1. (101) Hg3V2O6 surface (space group P-1): r²SCAN ionization energy 6.4 eV
2. (0001) Li2ThAs2 surface (space group P-3m1): r2SCAN+rVV10 ionization energy 3.8 eV
3. (0001) Ca3(BO3)2 surface (space group R-3c): r²SCAN ionization energy 5.5 eV
4. (001) Cs2MgTiTe4 surface (space group C2/c): r2SCAN+rVV10 ionization energy 4.6 eV
5. (102) La2Si2As2P3H surface (space group P2_1): r²SCAN ionization energy 4.5 eV
6. (0001) CsTi2SbO6 surface (space group P-3): r²SCAN ionization energy 2.7 eV
7. (010) monoclinic InTaO4 surface: r²SCAN ionization energy 7.3 eV
8. (0001) layered LiNbO2 surface: r2SCAN+rVV10 ionization energy 1.5 eV
9. (21-30) PF3 surface (space group P6_3mc): r2SCAN+rVV10 ionization energy 7.9 eV
10. CaCo2GeO6 (space group R-3), (2-1-16) surface, no spin: r2SCAN+rVV10 ionization energy 4.8 eV
11. (001) OII-HfO2 surface: r²SCAN ionization energy 7.5 eV
12. (20-1) Ga3SeS2 surface (space group C2/m): r2SCAN+rVV10 ionization energy 5.9 eV
13. RuN3F2 (space group P-1), (001) surface: r2SCAN+rVV10 ionization energy 6.3 eV
14. (100) PbGd2S4 surface (space group I-42d): r²SCAN ionization energy 5.0 eV
15. (010) KNaPtTe surface (space group Pmmn): r²SCAN ionization energy 1.4 eV
16. (210) NOF3 surface (space group Pa-3): r²SCAN ionization energy 10.1 eV
17. (100) Hg3Se2S surface (space group C2): r2SCAN+rVV10 ionization energy 5.7 eV
18. (001) MgHgS2 surface (space group P-4m2): r²SCAN ionization energy 6.3 eV
19. (010) MoO3 surface (space group Ama2): r²SCAN ionization energy 8.6 eV [experiment: MoO3 (Pnma): ionisation energy 9.5 eV]
20. (110) YIrH6 surface (space group F-43m): r²SCAN ionization energy 6.5 eV
21. (11-20) RbFeF6 surface (space group R-3): r2SCAN+U ionization energy 9.7 eV
22. (110) CaFeSbO5 surface (space group C2/c): r2SCAN+U ionization energy 6.2 eV
23. (013) Lu2WO6 surface (space group P2/c): r²SCAN ionization energy 6.6 eV
24. Cs2Hf3O6(O2) (space group Immm), (100) face: r²SCAN ionization energy 2.6 eV
25. (110) Tl2ZnSiTe4 surface (space group I-42m): r2SCAN+rVV10 ionization energy 4.6 eV
26. (101) aragonite-type LaBO3 surface: r²SCAN ionization energy 5.7 eV
27. (110) Al2SnTe surface (space group I-42d): r²SCAN ionization energy 4.8 eV
28. (100) GeB2Te surface (space group I-42d): r²SCAN ionization energy 5.1 eV
29. (110) chalcopyrite BeGeAs2 surface: r²SCAN ionization energy 5.2 eV
30. (01-12) Ga2(CN2)3 surface (space group R-3c): r²SCAN ionization energy 6.7 eV
31. (20-1) RbSc5Te8 surface (space group C2/m): r²SCAN ionization energy 4.2 eV
32. (0001) Pt2TiO6 surface (space group P-31m): r2SCAN+U ionization energy 6.8 eV